IrRuO4 in P21/c, 1 + 1 superlattice | DFT-r2SCAN | average distance from Ru to its 6 nearest neighbors: 1.985 Å